Y2PtTe in R-3m
functional: DFT (PBEsol)
compression modulus: 73 GPa

Ag2SiTe3 in Cmc21
functional: DFT (PBEsol)
compression modulus: 49 GPa

Ge5Si in P21/m, (100) surface, 13.8 Å film, hydrogen-capped
functional: r2SCAN+SOC
E_vac − E_CBM: 3.5 eV

Ga2SnBi2 in I4/mmm, Ge-on-Sn substitution (Ge_{Sn}), 1 in 5
functional: hybrid DFT (HSE06)
D(E) averaged from about 0.4 eV below to about 0.4 eV above EF: 0.471 states/eV per atom

SrMgGe in Pnma, Sb-on-Ge substitution (Sb_{Ge}), 1 in 8
functional: DFT (LDA)
remark: doubtful: it includes the strain energy of another functional's geometry
ΔE_sub: -0.4 eV

InAl4As3Sb2 in Cm
functional: MS-B86bl
hole effective mass mh* harmonically averaged over directions: 0.209 m_0

YNi4Zn8 in C2/m, Pt-on-Ni substitution (Pt_{Ni}), 1 in 8
functional: DFT (PBEsol)
D(E) averaged from about 0.4 eV below to about 0.4 eV above EF: 0.506 states/eV per atom

Mn2B in Fddd, (010) surface, 5.3 Å film
functional: DFT (LDA)
remark: doubtful
work function Φ: 3.9 eV

KReClF5 in I4mm
functional: DFT (r2SCAN)
V/N: 25 Å³ per atom

UMoB4 in Cmmm, Hf-on-U substitution (Hf_{U}), 1 in 4
functional: DFT (LDA)
D(E) averaged from about 0.4 eV below to about 0.4 eV above EF: 0.674 states/eV per atom
maximum atom-resolved spin moment: 0.000 μ_B

CaVO2 in C2/m
functional: DFT (PBEsol)
maximum atom-resolved spin moment: 2.016 μ_B

Sc3PdAl3Si2 in P31m, Sn substituting for Si, 1 in 6
functional: r2SCAN-L
remark: doubtful: the average over energy may be far from the value at the Fermi level itself, and can even change the other way
D(E) averaged from about 0.4 eV below to about 0.4 eV above EF: 0.437 states/eV per atom

La2ZnO4 in C2/m, S-on-O substitution (S_{O}) (site 4 of 4), 4.17% S
functional: hybrid DFT (HSE06)
computed widest band gap in the vicinity of the Fermi level: 4.345 eV
computed HOMO-LUMO energy gap ΔEHL: 4.345 eV

Ba4Zn3Ge in Pmm2, Sn-on-Ge substitution (Sn_{Ge}), 1 in 4
functional: vdW-DF2
D(E) averaged from about 0.4 eV below to about 0.4 eV above EF: 0.940 states/eV per atom

Zn6S5Se in P31m, (10-10) surface, 11.4 Å film
functional: DFT (PBEsol)
E_vac − E_CBM: 3.6 eV

SnSb3 in R-3m, (0001) surface, 11.0 Å film
functional: hybrid DFT (HSE06)
computed bandgap energy: 0.0 eV